{"compound": "gas-phase dissociative electron attachment e⁻ + Cu(OH)(Me-amd) → Cu(OH) + Me-amd⁻", "system": "Me-amd: N,N'-dimethylacetamidinato", "method": "B2GP-PLYP-D3(BJ)//ωB97X-D3(BJ)", "remark": "not checked against measurements", "thermodynamic energy threshold E_thr at 0 K [eV]": 0.46}
{"compound": "gas-phase dissociative electron attachment e⁻ + ZnHPh → ZnH + Ph⁻", "method": "r²SCAN-D4//ωB97X-D3(BJ)", "remark": "not checked against measurements", "thermodynamic energy threshold E_thr at 0 K [eV]": 2.41}
{"compound": "electron-impact ion-pair formation from gas-phase Co(CO)(NO)(OH2) producing Co(CO)(NO)⁻ and H2O⁺", "method": "ωB97M-V//ωB97X-D3(BJ)", "remark": "not checked against measurements; spin-contaminated", "thermodynamic energy threshold E_thr at 0 K [eV]": 11.71}
{"compound": "the gas-phase dissociative electron attachment e⁻ + InHF2 → InF2⁻ + H", "method": "B2GP-PLYP-D3(BJ)//ωB97X-D3(BJ)", "remark": "not checked against measurements", "thermodynamic energy threshold E_thr at 0 K [eV]": -0.39}
{"compound": "electron-impact ion-pair formation from gas-phase ScCl3(CO) producing ScCl3⁻ and CO⁺", "method": "PBE0-D3(BJ)//ωB97X-D3(BJ)", "remark": "not checked against measurements", "thermodynamic energy threshold E_thr at 0 K [eV]": 12.81}
{"compound": "the gas-phase dissociative electron attachment e⁻ + TaF(NH2) → TaF + NH2⁻", "method": "CCSD(T)//ωB97X-D3(BJ)", "remark": "not checked against measurements; a ground state's spin is unsure; spin-contaminated", "thermodynamic energy threshold E_thr at 0 K [eV]": 3.70}
{"compound": "reaction Al(GeH3)Cl2(g) + e⁻ → Al(GeH3)Cl⁺(g) + Cl(g) + 2e⁻", "method": "B2GP-PLYP-D3(BJ)//ωB97X-D3(BJ)", "remark": "not checked against measurements", "thermodynamic energy threshold E_thr at 0 K [eV]": 11.67}
{"compound": "electron-capture-induced dissociation of vapor-phase Bi(NH2) into NH2 and Bi⁻", "method": "CCSD(T)//ωB97X-D3(BJ)", "remark": "not checked against measurements", "thermodynamic energy threshold E_thr at 0 K [eV]": 0.89}
{"compound": "gas-phase dissociative electron attachment e⁻ + InH2(NMe3) → InH2⁻ + NMe3", "method": "ωB97M-V//ωB97X-D3(BJ)", "remark": "not checked against measurements", "thermodynamic energy threshold E_thr at 0 K [eV]": -0.59}
{"compound": "gas-phase DEA reaction SeCl3 + e⁻ → SeCl2 + Cl⁻", "method": "r²SCAN-D4//ωB97X-D3(BJ)", "remark": "not checked against measurements", "thermodynamic energy threshold E_thr at 0 K [eV]": -2.09}
{"compound": "dissociative electron capture by gaseous SnCl2(CO) to give SnCl(CO)⁻ and atomic chlorine", "method": "PBE0-D3(BJ)//ωB97X-D3(BJ)", "remark": "not checked against measurements", "thermodynamic energy threshold E_thr at 0 K [eV]": 2.33}
{"compound": "gas-phase dissociative ionization e⁻ + NHMe → NMe⁺ (rearranged) + H + 2 e⁻", "system": "parent molecule: methylaminyl radical", "method": "CCSD(T)//ωB97X-D3(BJ)", "remark": "not checked against measurements", "thermodynamic energy threshold E_thr at 0 K [eV]": 11.18}
{"compound": "the gas-phase dissociative electron attachment e⁻ + AlEt → Al + C2H5⁻", "method": "PBE0-D3(BJ)//ωB97X-D3(BJ)", "remark": "not checked against measurements", "thermodynamic energy threshold E_thr at 0 K [eV]": 3.02}
{"compound": "fragmentation of an isolated IrCl(CO)3 molecule into IrCl(CO)2⁻ and CO upon electron attachment", "method": "B2GP-PLYP-D3(BJ)//ωB97X-D3(BJ)", "remark": "not checked against measurements", "thermodynamic energy threshold E_thr at 0 K [eV]": -0.65}
{"compound": "electron-impact ion-pair formation from gas-phase AlHI giving AlH⁺ and I⁻", "method": "ωB97M-V//ωB97X-D3(BJ)", "remark": "not checked against measurements", "thermodynamic energy threshold E_thr at 0 K [eV]": 7.27}
{"compound": "gas-phase ion-pair formation e⁻ + BCl2(NHtBu) → BCl2⁻ + NHtBu⁺ (rearranged) + e⁻", "method": "ωB97M-V//ωB97X-D3(BJ)", "remark": "not checked against measurements", "thermodynamic energy threshold E_thr at 0 K [eV]": 9.13}
{"compound": "gas-phase dissociative ionization e⁻ + InMeEt → InEt + CH3⁺ + 2 e⁻", "method": "ωB97M-V//ωB97X-D3(BJ)", "remark": "not checked against measurements", "thermodynamic energy threshold E_thr at 0 K [eV]": 10.91}
{"compound": "gas-phase ion-pair formation e⁻ + In(allyl)Me → In(allyl)⁺ + CH3⁻ + e⁻", "method": "r²SCAN-D4//ωB97X-D3(BJ)", "remark": "not checked against measurements", "thermodynamic energy threshold E_thr at 0 K [eV]": 7.74}
{"compound": "reaction SiFCl2Br(g) + e⁻ → SiFCl2⁺(g) + Br(g) + 2e⁻", "method": "CCSD(T)//ωB97X-D3(BJ)", "remark": "not checked against measurements", "thermodynamic energy threshold E_thr at 0 K [eV]": 12.16}
{"compound": "electron-impact ion-pair formation from gas-phase FeO2 giving FeO⁺ and O⁻", "method": "ωB97M-V//ωB97X-D3(BJ)", "remark": "not checked against measurements; unsure, as CCSD(T) disagrees; a ground state's spin is unsure", "thermodynamic energy threshold E_thr at 0 K [eV]": 10.80}
{"compound": "fragmentation of a free Hf(OH) molecule into Hf⁺ + OH⁻ by inelastic electron scattering", "method": "ωB97M-V//ωB97X-D3(BJ)", "remark": "not checked against measurements; spin-contaminated; an atom's spin-orbit lowering may be too small", "thermodynamic energy threshold E_thr at 0 K [eV]": 10.39}
{"compound": "gas-phase dissociative ionization e⁻ + guan → (CH3)2NCNCH(CH3)2⁺ + NiPr + 2 e⁻", "system": "parent molecule: the neutral radical of the N,N'-diisopropyl-2-dimethylamidoguanidinato ligand", "method": "B2GP-PLYP-D3(BJ)//ωB97X-D3(BJ)", "remark": "not checked against measurements", "thermodynamic energy threshold E_thr at 0 K [eV]": 8.42}
{"compound": "the gas-phase dissociative ionization e⁻ + HfBr(NMe2)3 → HfBr(NMe2)2 + NMe2⁺ + 2 e⁻", "method": "B2GP-PLYP-D3(BJ)//ωB97X-D3(BJ)", "remark": "not checked against measurements; a ground state's spin is unsure; the ion is taken intact, though it has a lower isomer", "thermodynamic energy threshold E_thr at 0 K [eV]": 13.14}
{"compound": "dissociative ionization of gaseous CF3CO to CF3⁺ + CO + 2e⁻ by electron impact", "system": "parent molecule: trifluoroacetyl radical", "method": "PBE0-D3(BJ)//ωB97X-D3(BJ)", "remark": "not checked against measurements", "thermodynamic energy threshold E_thr at 0 K [eV]": 9.54}